rev-vdW-DF2 predicts that Zn_4 cluster on α-cristobalite SiO2(101) with 4.9 single silanols per nm² (unreacted adsorbed state) (remark: the same calculation in r2SCAN+rVV10 missed its lab check; the flat form isn't level) has an energy of the heaped or upright form less the flat-lying form of -0.28 eV.